Computed values

Mg3Cd2ZnO6 [P3m1]; M06-SX; calculated Eg: 1.5 eV
HfCr2N [Cm]; PBEsol (remark: doubtful); E_f: -0.5 eV/atom
α-Y2Si2O7, -0.5% uniaxial deformation along [001]; rev-vdW-DF2; calculated Eg: 4.8 eV
LaYTa2O8 [I-4]; r2SCAN; E_f: -3.6 eV/atom
Ba2PtIrSb2 [P-6m2]; HSE06; K0: 67 GPa
Sr2RhFeGe2 [P-4m2], with the lattice vectors of Sr2RhFeSi2; r2SCAN; density of states N(E) averaged over approximately EF ± 0.2 eV: 0.860 states/eV per atom; spin polarization near the Fermi level: -25.33 %; maximum site-projected spin moment: 2.441 Bohr magnetons
SrCuMnGe2 [I-4m2]; MACE-MPA-0 (machine-learned potential); single-crystal elastic constant C44: 45.18 GPa; polycrystalline Poisson's ratio ν (Hill average): 0.245; polycrystalline longitudinal sound velocity: 4.298 km s⁻¹; polycrystalline transverse sound velocity: 2.498 km s⁻¹; ΘD (elastic): 306.1 K
ordered Hf0.25Zr0.75O2 [C2/m]; PET-OMat-S (machine-learned potential); volume per atom: 13 Å3/atom
TiTaFeIr [F-43m]; LDA; density of states N(E) averaged over approximately EF ± 0.2 eV: 0.870 states/eV per atom; mean carrier speed at the Fermi energy: 3.423 10⁵ m/s; spin polarization near the Fermi level: 32.37 %; maximum site-projected spin moment: 1.379 Bohr magnetons
ordered In0.25Al0.75Sb0.25As0.75 [P3m1]; HSE06; calculated Eg: 1.2 eV
Ti3NiS6 [R-3]; vdW-DF3-opt1; density of states N(E) averaged over approximately EF ± 0.2 eV: 0.375 states/eV per atom
3R-LaCuO2, +1.6% biaxial strain parallel to (10-10), zero out-of-plane strain; r2SCAN+D4; energy relative to the unstrained structure: 7.325 meV per atom; mean in-plane stress (negative in compression): 3.951 GPa